Computed values

LAK on r2SCAN geometries run on reduced-density amorphous InGaZnO₄ (ρ = 4.75 g cm⁻³), H atom (neighbours Ga at 1.64 Å (which has 3 O), In at 1.98 Å (4 O); nearest O at 2.64 and 2.73 Å) at an O vacancy holding two H (charge 0; as two H on metals; the missing O was bonded to 2 In and 1 Ga; nearest metals Ga at 1.7 Å, In at 2.0 Å, In at 2.4 Å, Ga at 3.3 Å and Zn at 3.8 Å) (remark: such values missed their lab check, which had only other elements; a learned potential made the glass) finished: C_Q (e²qQ/h) of ²H = 0.086 MHz, quadrupolar asymmetry parameter ηQ = 0.03